r2SCAN run on scandium vanadium oxide (Sc3VO) [P4/mmm] finished: bulk modulus = 97 GPa
HSE06 run on BeB10CAs2 [Cm] finished: theoretical E_g^dir = 3.68 eV
r2SCAN run on silver aluminum tin germanide (Ag2AlSn3Ge3) [P6_3/mmc] finished: mass per unit volume = 6.63 g cm⁻³, E_compound − E_competing phases = 284 meV/atom, atomization energy per atom = 3.15 eV per atom, electronic density of states at the Fermi level N(E_F) = 0.33 per eV per atom
r2SCAN+U run on Mg2FeO2(BO3) [Pbam], (201) face finished: surface energy per unit area = 1.19 J/m^2
r2SCAN+rVV10 run on Te2S3 [C2] finished: mass per unit volume = 4.10 g cm⁻³, E_compound − E_competing phases = 70 meV/atom, atomization energy per atom = 2.78 eV per atom
r2SCANh run on La2MgSiO6 [R-3] finished: mean atomic volume = 11.0 Å³/atom
PBEsol+DMFT at 600 K with a fixed double counting run on Li-Fe-Pd-Al compound LiFe3Pd4Al8 [R-3m], double counting: fixed, bands: pbesol, kelvin: 600 finished: spectral weight on magnetic ions normalised to the total at the poorer edge of the DMFT energy gap, assigned 0 if there is no gap or a broad band sets it = 0.00 %
r2SCAN run on molybdenum silver silicide (Mo3Ag2Si5) [P4mm] finished: magnetic moment per atom = 0.00 μ_B/atom